Simulation summary

According to r2SCAN, NaAg3F6 in Amm2 has a volume of 15.5 Å3/atom.
According to r2SCAN+rVV10, C17H11BrN2 in P-1 has a volume of 10.1 Å3/atom.